compound & symmetry & case & method & remark & result \\
\hline
Ta₄RuAl₁₁ & C222, orthorhombic & - & PBE & - & density of states within about 0.4 eV of the Fermi level 0.407 states/eV per atom \\
Sn4O7Te & Pmm2 & on the lattice of Zr4O7Te & PBE & - & density of states within about 0.4 eV of the Fermi level 0.138 states/eV per atom \\
TaVN2 & P-6 & - & AM05 & - & density of states within about 0.4 eV of the Fermi level 0.243 states/eV per atom \\
MoNbTi₂O₈ & C2/m, monoclinic & biaxially strained by -1% in the (010) plane & PBE & - & density of states within about 0.4 eV of the Fermi level 0.407 states/eV per atom; spin polarisation near the Fermi level 23.84 %; largest spin moment on one atom 1.243 μB \\
Ga₃B₃N₄As₂ & P3m1, trigonal & constrained to the Ga₃B₃N₄P₂ lattice & optB88-vdW & - & density of states within about 0.4 eV of the Fermi level 0.310 states/eV per atom \\
InAgO & Cmme, orthorhombic & - & PBEsol & - & density of states within about 0.4 eV of the Fermi level 0.127 states/eV per atom \\
VTi₂MoSi₈ & P4/mmm, tetragonal & - & LDA & - & density of states within about 0.4 eV of the Fermi level 0.433 states/eV per atom \\
Ti₇NbC₄ & R3m, rhombohedral & - & PBE & - & density of states within about 0.4 eV of the Fermi level 0.571 states/eV per atom \\
HfWV₂O₈ & Cmmm, orthorhombic & alternating spin-up and spin-down (001) planes & LDA & doubtful & density of states within about 0.4 eV of the Fermi level 0.682 states/eV per atom \\
Ga3SbB2N6 & P3m1 & - & SCAN & - & density of states within about 0.4 eV of the Fermi level 0.196 states/eV per atom \\
MgCo₆P₄ & P6̄m2, hexagonal & - & PBEsol & - & density of states within about 0.4 eV of the Fermi level 0.571 states/eV per atom \\
W₁₅Co & Pm3̄m, cubic & - & r2SCAN & - & density of states within about 0.4 eV of the Fermi level 0.500 states/eV per atom; spin polarisation near the Fermi level 2.74 %; largest spin moment on one atom 1.809 μB \\
Ti₃PtSi₄ & P2₁/m, monoclinic & - & PBEsol & - & density of states within about 0.4 eV of the Fermi level 0.516 states/eV per atom \\
ZnMn₂Te₄ & Fd3̄m, cubic & (110) plane strained biaxially by +1.6%, remaining dimensions unchanged & PBE & - & density of states within about 0.4 eV of the Fermi level 0.459 states/eV per atom; spin polarisation near the Fermi level 52.93 %; largest spin moment on one atom 3.728 μB; energy relative to the unstrained cell 3.885 meV/atom; mean in-plane stress, positive in tension 1.616 GPa \\
Au₂Ag₃In₅Bi₂ & Cm, monoclinic & - & r2SCAN & - & density of states within about 0.4 eV of the Fermi level 0.344 states/eV per atom \\
PbSi₅C₃Ge₃ & P3m1, trigonal & - & revPBE & - & density of states within about 0.4 eV of the Fermi level 0.268 states/eV per atom \\
W₂HfSnTe₈ & C2/m, monoclinic & - & PBEsol & - & density of states within about 0.4 eV of the Fermi level 0.504 states/eV per atom \\
YNi₄B & P6/mmm, hexagonal & - & rev-vdW-DF2 & - & density of states within about 0.4 eV of the Fermi level 0.575 states/eV per atom \\
TaNb3N4 & C2 & C2 order with 44% unlike pairs & PBEsol & - & density of states within about 0.4 eV of the Fermi level 0.112 states/eV per atom; energy relative to the C2 order with 50% unlike pairs -0.509 meV/atom \\
ordered Ni₂Ge₀.₅Si₀.₅ & Pmc2₁, orthorhombic & - & PBEsol & - & density of states within about 0.4 eV of the Fermi level 0.434 states/eV per atom \\
MoVSe₄ & Pc, monoclinic & - & LDA & - & density of states within about 0.4 eV of the Fermi level 0.769 states/eV per atom; spin polarisation near the Fermi level 23.28 %; largest spin moment on one atom 1.331 μB \\
Co₂Ag₃Cu₁₁ & P3m1, trigonal & - & PW91 & - & density of states within about 0.4 eV of the Fermi level 0.471 states/eV per atom; spin polarisation near the Fermi level -34.79 %; largest spin moment on one atom 1.671 μB \\
ordered Ge₁.₅Si₁.₅C & Pmm2, orthorhombic & biaxially strained by +3.6% in the (001) plane & AM05 & - & density of states within about 0.4 eV of the Fermi level 0.121 states/eV per atom \\
Ti₇C₃N₄ & I4mm, tetragonal & P = 4.5 GPa & LAK & - & density of states within about 0.4 eV of the Fermi level 0.311 states/eV per atom \\